Computed values

When tetragonal ordered Hf0.5Zr0.5NbGe (space group I4mm, tetragonal) is calculated with r²SCAN, the bulk modulus is 155 GPa.